DFT results

Q: What does DFT (PBEsol) give for the (001) surface of rock-salt ZrC in Fm-3m (14.1 Å film)?
A: The work function Φ is 4.07 eV.
Experiment gives ZrC (Fm-3m) a work function of 3.8 eV.

Task: estimate the DFT (PBE) result for a thin (001)-oriented layer of CuAl (film thickness ~13 Å, plane indexed on the ordered lattice, Au replacing the outermost Cu atoms).
Answer: work function Φ 4.62 eV